Si, Moᵢ, charge +1, spin 1/2, about C3v symmetry, nucleus: Si with 4 Si at 2.35 to 2.36 Å, 4.52 Å from the atom with the most spin, mean of 3 alike / HSE06 (remark: sensitive to the k-mesh; the isotropic part lacks core polarization) / smallest-magnitude principal value of the ²⁹Si hyperfine tensor -5.04 MHz / middle principal silicon-29 HFC value by magnitude -5.07 MHz / silicon-29 hyperfine interaction along the principal axis of strongest coupling -5.95 MHz